First-principles data

formula; method; remark; electronic dielectric constant; static dielectric constant
melt-quenched amorphous Si0.85Al0.15O1.925; r2SCAN+rVV10; a learned potential made the glass; 2.23; 4.30
melt-quenched amorphous Al0.72Ti0.15Te0.13O1.64; r2SCAN+rVV10; a learned potential made the glass; 3.48; 12.6
melt-quenched amorphous Al0.61Ti0.29La0.1O1.645; r2SCAN+rVV10; a learned potential made the glass; 3.77; 15.1
melt-quenched amorphous Al0.51Mg0.29Y0.2OxNy (N/(N+O) = 0.23); r2SCAN+rVV10; a learned potential made the glass; 3.43; 10.9